DFT results

MnVAsBi in P3m1 by SevenNet-l3i5 (machine-learned potential) → Hill-averaged shear modulus GH 19.27 GPa, polycrystalline Young's modulus (Hill) 53.58 GPa, elastic tensor component C11 96.05 GPa, elastic tensor component C12 70.93 GPa, elastic tensor component C13 74.84 GPa, elastic tensor component C33 101.1 GPa